Calculated properties

Crystal  Symmetry  Case  Method  Result
tetragonal ZnCu₂Cl₄  I4̄2m, no. 121  at 16 gigapascals  DFT-HSE06  calculated E_gap 3.44 eV
orthorhombic HfTaTi₂N₄  Pmm2, no. 25  -  r²SCAN+D3(BJ)+SOC  DOS near EF (about ±0.2 eV) 0.407 states/eV per atom